Computed values

Crystal & Symmetry & Method & G [GPa] & E-modulus [GPa] \\
\hline
Hf2Al3C4 & P63/mmc & r²SCAN & 169 & 398 \\
CaGaN & P4/nmm & r2SCAN+rVV10 & 59 & 145 \\
Zn$_2$VO$_4$ & P4$_1$22 & r²SCAN & 61 & 164 \\
Ti$_{15}$ReSi$_{16}$ & Cm & r²SCAN & 103 & 254 \\
bis(pentafluorophenyl) telluride (C$_{12}$TeF$_{10}$) & P2$_1$ & r²SCAN & 3 & 7 \\
fresnoite-type Rb$_2$V$_3$O$_8$ & - & r2SCAN+U+rVV10 & 23 & 59 \\
Ta3Mo3N4 & P4mm & r²SCAN & 180 & 457 \\
Zn$_3$TeS$_2$ & Cmc2$_1$ & r2SCAN+rVV10 & 31 & 81 \\